Computed values

Calculations on a free-standing 2D crystal of monoclinic WMo2S3Se3 (space group Cm) (layer count 1) with PBEsol (remark: doubtful) yield an ionisation energy of 5.43 eV.
Calculations on CaCo2P2 (space group I4/mmm) with revPBE yield a magnetization M of 0.24 Bohr magnetons per atom.
Calculations on monoclinic Ba2FeNiF8 (space group Cm) with PBE yield a magnetization M of 0.50 Bohr magnetons per atom.
With PBE, we obtain for the (0001) surface of Fe2PtNi9 (space group P-3m1) (6.2 Å film) a magnetization M of 1.05 Bohr magnetons per atom.
Calculations on the (100) surface of FeB-type HfSi (space group Pnma) (3.4 Å film) with PBE (remark: doubtful: it includes the strain energy of another functional's geometry) yield a specific surface energy of 2.39 J/m^2.
With PBE, we obtain for a (110)-oriented orthorhombic AuCuCd2Pb2 surface (space group F222) (film thickness 9.5 Å) (remark: doubtful) a near-Fermi-level density of states (DOS, window half-width ≈ 0.2 eV) of 0.492 states/eV per atom.
Calculations on a (11-20)-oriented rhombohedral ScTaC2 surface (space group R-3m) (film thickness 4.8 Å) with LDA yield a work function of 4.20 eV.
With r2SCAN, we obtain for the point defect V_{As}^{×} in monoclinic Tl3AsSe2S (space group Cm) (vs. pure elements, 28 atoms/cell) (remark: doubtful: it includes the strain energy of another functional's geometry) a defect formation enthalpy ΔH_f of 2.18 eV.
With vdW-DF-cx, we obtain for a (11-20)-oriented trigonal SrMg2CO surface (space group P3m1) (film thickness 3.7 Å) (remark: doubtful: it includes the strain energy of another functional's geometry) a specific surface energy of 1.17 J/m^2.
With PBE+D3(BJ), we obtain for NaLiCl2 (space group P4/mmm) an atomic volume of 19.1 Å³ per atom.
Calculations on the point defect V_{Al}^{×} in fluorite-type PtAl2 (space group Fm-3m) (24 atoms per supercell) with PBEsol yield an average outward displacement of the defect's nearest neighbors of 0.061 Å and a largest displacement of a host atom of 0.061 Å.
Calculations on rhombohedral InGaSSe (space group R3m) with LDA yield an atomic volume of 24.0 Å³ per atom.
Calculations on a free-standing 2D crystal of rhombohedral Bi2Te2S (space group R3m) (3 monolayers) with PBEsol (remark: doubtful) yield an ionisation energy of 4.27 eV.
With LDA, we obtain for dhcp Co a magnetization M of 1.59 Bohr magnetons per atom. As measured, Co (phase not stated) has a saturation moment per atom of 1.72 μB (at absolute zero).
Calculations on a (010)-oriented monoclinic Ga6PAs5 surface (space group Cm) (film thickness 18.2 Å) with PBE yield an ionisation energy of 4.92 eV.
Calculations on hexagonal HfMoS4 (space group P-6m2) with PBE yield a near-Fermi-level density of states (DOS, window half-width ≈ 0.4 eV) of 0.151 states/eV per atom.